{"compound": "bare wurtzite ZnO(10-10) surface", "system": "surface Zn atom (bonded to 3 O, and to N of the adsorbate; 0.1 Å below the adsorbate-free surface's top heavy atom) beside the adsorbed product of the step SiH(NMe2)3 → SiH(NMe2)2* + NMe2*, surface coverage 0.75 nm⁻²", "method": "r2SCAN ΔSCF on r2SCAN+rVV10 geometries", "remark": "its lab check passed, but had no case like this; the product may have lower forms", "Zn 2p3/2 core-level shift with respect to the substrate line [eV]": 1.09, "initial-state contribution to the substrate-referenced zinc 2p3/2 binding-energy shift [eV]": 1.11, "final-state contribution to the Zn 2p3/2 core-level shift relative to the substrate peak [eV]": -0.02}